Calculated properties

Sn2GeSe6 (P-31m) by GW (G₀W₀@PBE) → calculated energy band gap 0.87 eV
Sc2GeSb2Se7 (P-3m1) by vdW-DF-C09 → calculated energy band gap 0.48 eV